First-principles data

[DFT (r2SCAN)] V3W2Si3 (Ibam): mean interband ε2 from 800 to 2500 nm = 50
[DFT (r2SCAN)] Ba2In3GaAl4 (P-4m2): mean interband ε2 from 800 to 2500 nm = 24
[DFT (r2SCAN)] PtCu3Au2 (Cmmm): mean interband ε2 from 800 to 2500 nm = 26
[DFT (r2SCAN)] Zr3InN (C2/m): mean interband ε2 from 800 to 2500 nm = 35
[DFT (r2SCAN)] BaAgInGe2 (I-4m2): mean interband ε2 from 800 to 2500 nm = 30
[r²SCAN+rVV10] Ca2Au2Sb (Immm): mean interband ε2 from 800 to 2500 nm = 13
[DFT (r2SCAN)] MgHfCo2 (P4/mmm): mean interband ε2 from 800 to 2500 nm = 17
[DFT (r2SCAN)] Sc5Co4Pt (P4/mmm): mean interband ε2 from 800 to 2500 nm = 20
[DFT (r2SCAN)] HfIrAl (P-62m): mean interband ε2 from 800 to 2500 nm = 29
[DFT (r2SCAN)] Zr2Fe2Rh2GaAl (P-4m2): mean interband ε2 from 800 to 2500 nm = 33
[DFT (r2SCAN)] Ta3Rh2Pt3 (Immm): mean interband ε2 from 800 to 2500 nm = 44
[DFT (r2SCAN)] Ca2Cu3ZnSn4 (P-4m2): mean interband ε2 from 800 to 2500 nm = 21
[DFT (r2SCAN)] LaPd2Sb2 (P4/nmm): mean interband ε2 from 800 to 2500 nm = 31
[DFT (r2SCAN)] RhIr (P4/mmm): mean interband ε2 from 800 to 2500 nm = 60
[DFT (r2SCAN)] ScZnSi (Pnma): mean interband ε2 from 800 to 2500 nm = 29
[r²SCAN+rVV10] WTeSe (C2/m): mean interband ε2 from 800 to 2500 nm = 10
[DFT (r2SCAN)] Pa2CoC2 (I4/mmm): mean interband ε2 from 800 to 2500 nm = 23
[DFT (r2SCAN)] USiSe (I4/mmm): mean interband ε2 from 800 to 2500 nm = 16
[DFT (r2SCAN)] Ag4Au2Ga (Cmmm): mean interband ε2 from 800 to 2500 nm = 45
[DFT (r2SCAN)] TiPdPt14 (P4/mmm): mean interband ε2 from 800 to 2500 nm = 74
[DFT (r2SCAN)] La2MgIr2 (P4/mbm): mean interband ε2 from 800 to 2500 nm = 39
[DFT (r2SCAN)] ZrTa2Ir2Ga2 (R-3m): mean interband ε2 from 800 to 2500 nm = 33
[DFT (r2SCAN)] YPd15Bi4 (P4/mmm): mean interband ε2 from 800 to 2500 nm = 37
[DFT (r2SCAN)] AgPd3O6 (Cmmm): mean interband ε2 from 800 to 2500 nm = 6.2